{"formula": "hexagonal WMoRu3Co3", "sg": "P-6m2, #187", "case": "rhodium dopant on a ruthenium site (Rh_Ru), sublattice concentration 1/9", "xc": "HSE06", "substitution energy [eV]": -0.48}